Within HSE06 ΔSCF on r2SCAN+rVV10 geometries, a surface Al atom (bonded to 3 O, and to C of the adsorbate; 0.7 Å above the adsorbate-free surface's top heavy atom) beside reacted SiMe3F (split into C2H6FSi (on Al and O) and CH3 (on Al)) on Al2O3(0001) (α phase, clean surface) (at a coverage of 0.73/nm²) (remark: its lab check passed, but had no case like this; its calibration, in a metal, may not carry over; other products may be lower) is found to have a core-level Al 2p3/2 binding energy (from the vacuum level of the adsorbate-free surface, calibrated to one measured line) of 77.98 eV.